Calculated properties

Within revTPSS, Pb2HgZnSe4 in Pmmm is found to have an electronic density of states near the Fermi level (within about 0.2 eV) of 0.305 states/eV per atom.

Within PET-OMat-S (machine-learned potential), Pb₃Mg₂Se₂Te₃ in R3m is found to have a formation enthalpy of -0.64 eV per atom.

Within SevenNet-l3i5 (machine-learned potential), RuCo₈ in I4/mmm is found to have an elastic stiffness constant C44 of 145.5 GPa, a ν (Hill average) of 0.287, an aggregate compressional wave velocity V_P of 5.266 km s⁻¹, a polycrystalline transverse sound velocity of 2.879 km s⁻¹ and a θ_D from the mean sound velocity of 426.1 K.

Within MS-PBEl, CaAu₄P₂ in Cmmm is found to have an electronic density of states near the Fermi level (within about 0.2 eV) of 0.207 states/eV per atom.

InMnGe in P4/nmm was studied in WC, where its electronic density of states near the Fermi level (within about 0.2 eV) equals 0.509 states/eV per atom, its spin polarization around the Fermi energy equals 30.77 % and its maximum spin magnetic moment on a single atom equals 2.493 μB.

Within SevenNet-0 (machine-learned potential), Lu2ZrTaN4 in P2/m is found to have a formation enthalpy of -1.67 eV per atom.

Sr2NiPdSe4 in C2/m was studied in evGW@r²SCAN, where its calculated E_g equals 0.62 eV.

tetragonal BiOBr ((001) plane strained biaxially by -4.5%, remaining dimensions unchanged) was studied in PBEsol+D3(BJ), where its conduction-band effective mass equals 0.37 m0.